compound; system; functional; remark; result
amorphous MoO3 with 4.1 OH per nm² (a model of molybdenum's native oxide); "MoCl5 adsorbed on a full inhibitor layer of pyridine (bound by pyridine → C5H4N* + H*; 2.0 per nm²), 1.46 nm² cell"; optB88-vdW//r²SCAN+rVV10; "not checked against measurements; includes a rearrangement of the surface; its electronic state is in doubt; one patch of a glass that a learned potential made"; molecular adsorption energy (negative if bound) -2.17 eV
bare TiN(100) surface; "reaction RuO4 → RuO3* + O* at a full inhibitor layer of 2,2,6,6-tetramethyl-3,5-heptanedione (enol) (bound by Hthd → C11H19O2* + ½ H2; 1.7 per nm²), less one molecule per cell,, A = 1.78 nm² per cell"; optB88-vdW//r²SCAN+rVV10; "not checked against measurements; from a constrained structure, not a true saddle; its electronic state is in doubt; other bonds change too"; "transition-state energy (relative to the separated reactants) -6.64 eV; shift of the transition-state energy by the inhibitor (inhibited less uninhibited surface, each at its best site) -0.58 eV"
clean Cu(110) surface; "reaction Hf(NMe2)4 → Hf(NMe2)3* + NMe2* (Hf(NMe2)4 = tetrakis(dimethylamido)hafnium) at a full inhibitor layer of aniline (bound by aniline → C6H6N* + ½ H2; 3.7 per nm²), A = 1.08 nm² per cell"; r²SCAN+rVV10; an unconfirmed saddle; "Bader charge of the reacting Cu atom at the transition state 0.24 e; Bader charge of the reacting Hf atom at the transition state 2.37 e; Bader charge of the reacting N atom at the transition state -1.13 e"
clean Ru(0001) surface; "reaction [C8H18O3P]H* + Ru(EtCp)2 → [C8H18O3P]Ru(EtCp)* + EtCpH (Ru(EtCp)2 = bis(ethylcyclopentadienyl)ruthenium) at a full inhibitor layer of octylphosphonic acid (bound by OctPO3H2 → PC8H18O3* + ½ H2; 5.7 per nm²), less one molecule per cell,, 1.57 nm² supercell, gas pressure 10 Pa"; transition-state theory on optB88-vdW//r²SCAN+rVV10; "not checked against measurements; a higher saddle may lie on the way; a product has no bond to the surface, and might desorb; an inhibitor lifts off the surface, over an unknown barrier; an unconfirmed saddle; the product can fall back, so it assumes a further step that takes 1 s; the reference layer relaxed to a lower form; the separated products may be too high; with estimated vibrations"; "log10 of the net rate per site in s⁻¹, ignoring competing reactions (150 °C) -32.9; log10 of the net rate per site in s⁻¹, ignoring competing reactions (250 °C) -29.3; log10 of the net rate per site in s⁻¹, ignoring competing reactions (350 °C) -24.4"
OH-covered m-HfO2(-111) (terminal hydroxyls: 2.3 nm⁻², bridging hydroxyls: 2.3 nm⁻²); full inhibitor layer of butanethiol (bound by BuSH + OH* → C4H9S* + H2O), surface cell area 1.31 nm², 3.8 molecules nm⁻²; r²SCAN+rVV10; "this method missed its lab check on layers' densities and losses; the full layer is unfavourable at 200 °C and 100 Pa"; mean reaction energy per molecule -0.17 eV
bare TaN(100) (cubic, distorted); "HfCl4 adsorbed on a full inhibitor layer of ethanol (bound by EtOH → C2H5O* + ½ H2; 7.8 per nm²), A = 1.54 nm² per cell"; optB88-vdW//r²SCAN+rVV10; "not checked against measurements; its electronic state is in doubt; the ideal slab's distortion is peculiar to this cell"; molecular adsorption energy (negative if bound) -0.48 eV
methylated amorphous SiO2 (a model of SiOCH), with 2.8 Si-CH3 and 1.4 OH per nm², carrying the product of O-H* + Mo(PhEt)2 → O-Mo(PhEt)(PhEt·H)*; reaction Mo(PhEt)(PhEt·H)* + H2 → MoH(PhEt)* + PhEt·H2, 1.45 nm² supercell, gas pressure 10 Pa; transition-state theory on HSE06-D3(BJ)//r²SCAN+rVV10; "not checked against measurements; a lower path may exist; one patch of a glass that a learned potential made; the precursor's own reaction is doubtful; the slab may have a lower form"; "Arrhenius activation energy of the reaction from the adsorbed state (250 °C) 0.93 eV; log10 of the rate constant of the reaction from the adsorbed state in s⁻¹ (250 °C) 1.4; log10 of the reverse rate constant in s⁻¹ (250 °C) 10.3; log10 of the reaction probability per collision (250 °C) -11.5"
bare W(110); "trimethylaluminium adsorbed on a full inhibitor layer of aniline (bound by aniline → C6H6N* + ½ H2; 2.7 per nm²), less one molecule per cell,, 1.48 nm² cell, gas at 10 Pa"; transition-state theory on optB88-vdW//r²SCAN+rVV10; "not checked against measurements; with estimated vibrations"; log10 of the equilibrium fractional coverage by the intact molecule, ignoring reactions (250 °C) 0.0
clean Co(0001) surface; reaction Ru(chd)(CO)3 → Ru(chd)(CO)2* + CO* (Ru(chd)(CO)3 = tricarbonyl(1,3-cyclohexadiene)ruthenium), 0.84 nm² supercell, gas pressure 10 Pa; transition-state theory on rev-vdW-DF2//r²SCAN+rVV10; "this method missed its lab check on sticking probabilities; a lower path may exist; a structure isn't fully relaxed"; "log10 of the net rate per site in s⁻¹, ignoring competing reactions (150 °C) 4.2; log10 of the net rate per site in s⁻¹, ignoring competing reactions (250 °C) 4.1; log10 of the net rate per site in s⁻¹, ignoring competing reactions (350 °C) 4.1; log10 of the net rate per site in s⁻¹, ignoring competing reactions (450 °C) 4.1"
amorphous Al2O3 surface with an OH density of 7.2 nm⁻²; "MoO2Cl2 adsorbed on a full inhibitor layer of octylphosphonic acid (bound by OctPO3H2 → OctPO3H2*; 4.5 per nm²), less one molecule per cell,, 1.11 nm² supercell, gas pressure 10 Pa"; transition-state theory on optB88-vdW//r²SCAN+rVV10; "not checked against measurements; one patch of a glass that a learned potential made; the reference layer relaxed to a lower form; the slab has a lower form; with estimated vibrations"; log10 of the equilibrium fractional coverage by the intact molecule, ignoring reactions (400 °C) -6.9
hydroxylated w-ZnO(0001) with 5.6 bridging OH nm⁻²; "MoCl5 adsorbed on a full inhibitor layer of aniline (bound by aniline + OH* → C6H6N* + H2O; 4.9 per nm²), A = 1.44 nm² per cell"; r²SCAN+rVV10; "the adsorbed precursor is ionized, so this holds only at about one per cell; the polar slab has an unscreened field"; "shortest distance from the molecule's Cl to an inhibitor's H 2.77 Å; height of the precursor's Mo above the undisturbed layer's top heavy atom 2.5 Å; net Bader charge of the adsorbed molecule -0.52 e"
NH2- and H-passivated Si(100)-(2×1) with one of each on every dimer and the NH2 groups lined up on a single side of the row; "reaction N-H* + MoCl5 → N-MoCl4* + HCl at a full inhibitor layer of butanethiol (bound by BuSH + NH2* → C4H9S* + NH3; 3.4 per nm²), less one molecule per cell,, 1.18 nm² supercell, gas pressure 10 Pa"; transition-state theory on optB88-vdW//r²SCAN+rVV10; "not checked against measurements; from a constrained structure, not a true saddle; the products lie above the transition state; with estimated vibrations"; "log10 of the net rate per site in s⁻¹, ignoring competing reactions (250 °C) 2.0; log10 of the net rate per site in s⁻¹, ignoring competing reactions (400 °C) 1.1; log10 of the net rate per site in s⁻¹, ignoring competing reactions (550 °C) 0.5"
a-Si3N4 with 4.3 NH2/nm² and 4.3 NH/nm²; "tricarbonyl(trimethylenemethane)ruthenium adsorbed on a full inhibitor layer of pivalic acid (bound by tBuCOOH + NH2* → C5H9O2* + NH3; 3.4 per nm²), A = 1.16 nm² per cell"; ωB97M-V//r²SCAN+rVV10; "not checked against measurements; one patch of a glass that a learned potential made; the slab has a lower form"; molecular adsorption energy (negative if bound) -0.49 eV
bare Mo(110); "reaction [C12H28NSi]* + MoCl5 → Cl* + [C12H28NSi]MoCl4* at a full inhibitor layer of (dimethylamino)dimethyl(octyl)silane (bound by SiMe2(nOct)(NMe2) → SiC12H28N* + ½ H2; 2.6 per nm²), 1.54 nm² cell"; optB88-vdW//r²SCAN+rVV10; not checked against measurements; reaction energy (from the separated reactants to the adsorbed products) -1.50 eV
wurtzite CoO(0001) with 5.7 bridging OH per nm² (a model of cobalt's native oxide); "reaction Ru(tmm)(CO)3 → Ru(tmm)(CO)2* + CO (Ru(tmm)(CO)3 = tricarbonyl(trimethylenemethane)ruthenium) at a full inhibitor layer of (dimethylamino)trimethylsilane (bound by SiMe3(NMe2) + H* → SiC3H9* + C2H7N; 2.8 per nm²), less one molecule per cell,, 1.40 nm² cell, gas at 10 Pa"; transition-state theory on optB88-vdW//r²SCAN+rVV10; "not checked against measurements; this method nearly closes the oxide's gap; with estimated vibrations"; "log10 of the net rate per site in s⁻¹, ignoring competing reactions (150 °C) -10.7; log10 of the net rate per site in s⁻¹, ignoring competing reactions (250 °C) -8.8; log10 of the net rate per site in s⁻¹, ignoring competing reactions (350 °C) -7.5"
clean Rh(111) surface; "reaction MoCl5 → MoCl4* + Cl* at a full inhibitor layer of butanethiol (bound by BuSH → C4H9S* + ½ H2; 7.0 per nm²), A = 0.99 nm² per cell"; rev-vdW-DF2//r²SCAN+rVV10; "not checked against measurements; a structure isn't fully relaxed; a surface atom is drawn up, over an unknown barrier; from a constrained structure, not a true saddle; its electronic state is in doubt; r2SCAN+rVV10's magnetism here may be an artefact; the adsorbed precursor is ionized, so this holds only at about one per cell"; activation barrier (from the adsorbed state) 4.90 eV